At the r2SCAN meta-GGA level, LaAg₈In₃ in P3m1 shows a colour CIELAB (L*) of 89, a colour CIELAB (a*) of 0.00, a colour CIELAB (b*) of 2 and a colour CIELAB (C*) of 2.
At the r2SCAN meta-GGA level, AgNiTe in F4̄3m shows a colour CIELAB (L*) of 66, a colour CIELAB (a*) of 0.00, a colour CIELAB (b*) of -18 and a colour CIELAB (C*) of 18.